monoclinic hafnium oxide (P2_1/c), Zr_Hf–Cu_i complex, charge 0, spin 1/2, about C1 symmetry, nucleus: Hf with 7 O at 2.07 to 2.27 Å and 1 Cu at 2.72 Å, 3.39 Å from the atom with the most spin by r2SCAN on HSE06 geometries (remark: hardly checked against measurements for such a metal; this charge is never the stable one; the isotropic part lacks core polarization) -> isotropic ¹⁷⁷Hf hyperfine coupling a -11.2 MHz, axial ¹⁷⁷Hf hyperfine coupling b (A∥ = a + 2b) 2.39 MHz